- amorphous InGaZnO₄ (quenching rate = 3 K/ps) with one O atom replaced by N, charge -1, as a nitride ion, with N bonded to Ga at 1.87 Å, Ga at 1.89 Å, In at 2.15 Å, In at 2.34 Å: r2SCAN meta-GGA (remark: a learned potential made the glass) highest defect-mode frequency in the harmonic, fixed-host approximation 714 1/cm, Bader charge on that N atom -1.60 e